First-principles data

## Nb₄SnSe₈ [C2/m]
r2SCAN+rVV10 results
exfoliation energy: 26.7 meV/Å²
energy of exfoliation: 43 meV/atom
monolayer density of states at the Fermi level: 0.45 per eV per atom
monolayer work function: 5.65 eV
monolayer thickness t (top to bottom atomic plane): 10.91 Å

## PdTlH₂F₈ [P1̄]
r2SCAN+rVV10 results
exfoliation energy: 20.5 meV/Å²
energy of exfoliation: 64 meV/atom
IE (monolayer): 8.02 eV